DFT results

## rhombohedral TiV2NiSi2 (R-3m)
r2SCAN results
heat of formation: -0.06 eV/atom